Simulation summary

r2SCAN on r2SCAN+rVV10 geometries gives a slab model of the orthorhombic Pca21 ZrO2 (110) surface (free-standing, 8 cation layers) (polar axis ∥ c, double-sided NH3 adsorption at 1 per 37 Å² per face) (remark: not checked against measurements) a surface energy σ (mean of both faces, relative to the crystal and free NH3 at 0 K) of 1.06 J/m^2, an excess energy over the bulk monoclinic (P21/c) polymorph and free NH3 molecules at 0 K of 356.0 meV per cation, an energy of the uncleaved crystal above the bulk monoclinic phase (space group P21/c) of 50.0 meV per cation and a total-energy change on adsorption per NH3 added to the pristine slab (negative if stabilizing) of -1.388 eV.
PBEsol on r2SCAN+rVV10 geometries predicts that a free-standing (011) slab of nonpolar orthorhombic (Pbcn) Hf0.5Zr0.5O2 with 3 cation layers (4.9 x 5.7 x 5.2 Å reference cell for hkl, interleaved Hf and Zr planes, uncovered surfaces) (remark: not checked against measurements; it may have no barrier to the lower form; only metastable) has a surface energy σ (mean of both faces) of 1.72 J/m^2, an energy measured from that of the bulk P21/c monoclinic structure of 1512.4 meV per cation and a magnitude of the vacuum-level offset between the two faces of 0.41 eV.
r2SCAN+rVV10 predicts that an isolated slab with 8 metal-atom layers built from bulk P21/c HfO2 in the (-111) orientation (clean surface) (remark: not checked against measurements) has a surface energy σ (mean of both faces) of 1.50 J/m^2, an energy measured from that of the bulk P21/c monoclinic structure of 255.6 meV per cation and a magnitude of the vacuum-level offset between the two faces of 0.00 eV.